Formula; Space group; Method; max. atomic-sphere spin moment ms [Bohr magnetons]; Energy of the lowest competing magnetic order relative to the lowest altermagnetic order [meV per magnetic atom]
NbMn4In; F-43m; DFT (r2SCAN); 2.84; -65